{"formula": "Cu3Au3Al2", "sg": "Immm", "xc": "r²SCAN", "wavelength at the reflectance minimum [nm]": 440, "dip reflectivity R_dip [%]": 46}
{"formula": "Sc2Pd2GaAl3", "sg": "Cm", "xc": "r²SCAN", "remark": "metallic, and in good metals electrons carry most of the heat", "bulk/shear modulus ratio": 1.97, "longitudinal wave velocity [km s⁻¹]": 5.90, "v_t [km s⁻¹]": 3.25, "mean sound speed [km s⁻¹]": 3.62, "Θ_D [K]": 418, "minimum lattice thermal conductivity [W m⁻¹ K⁻¹]": 1.0}
{"formula": "lanthanum gold antimonide LaAu3Sb2", "sg": "P-1, triclinic", "xc": "r²SCAN", "(ρλ)_max (worst transport axis) [×10⁻¹⁶ Ω m²]": 98.8}
{"formula": "CdCr2PaO8", "sg": "I-4m2", "xc": "r²SCAN+U", "E_hull [meV atom⁻¹]": 126, "mass density [g/cm³]": 6.05, "heat of formation with spin-orbit effects included [eV per atom]": -2.356}